First-principles data

At the HSE06-D3(BJ)//r²SCAN+rVV10 with a ωB97M-V cluster correction level, the reaction O-B(NMe2)2* + H2O → O-B(NMe2)(OH)* + HNMe2 (co-reactant's ligand exchange; following O-H* + B(NMe2)3 → O-B(NMe2)2* + HNMe2; the grafted B is bonded to one O of the surface) on SiO$_2$(101) (α-cristobalite, 4.9 single silanols/nm²) (1.63 nm² cell) (remark: not checked against measurements) shows an energy change on reactant adsorption (adsorbed minus separated) of -0.72 eV, an energy of the separated products relative to the separated reactants of -0.25 eV, an E(adsorbed products before desorption) − E(separated reactants) of -0.91 eV and a desorption energy of the gaseous byproduct of 0.66 eV.